Calculated properties

* monoclinic HfO2 [P21/c], Sn on Hf's site next to Y on Hf's site, charge +1, spin 1, about C1 symmetry, nucleus: Sn with 6 O at 2.00 to 2.13 Å, part of the defect, 4.52 Å from the atom with the most spin: r²SCAN on HSE06 geometries Voronoi spin population of the atom -0.006 electrons
* 4H-silicon carbide, C–B complex (C_Si–B_Si), 4H polytype, charge 0, spin 1/2, on the quasi-cubic site of Si and the quasi-cubic site of Si, about C1 symmetry, nucleus: C with 1 C at 1.57 Å and 2 Si at 1.90 to 1.92 Å, with the most spin: r²SCAN on HSE06 geometries Voronoi spin population of the atom 0.667 electrons